cyclo[C(CH2CH3)(O)CHCHCHCH] adsorbed on Ni(111)
functional: rev-vdW-DF2
shortest O–Ni bond length between adsorbate and surface: 1.91 angstrom
shortest C–Ni bond length between adsorbate and surface: 1.98 angstrom
longest carbon-carbon bond length in the adsorbate: 1.54 angstrom
C-O bond length of the adsorbed species: 1.45 angstrom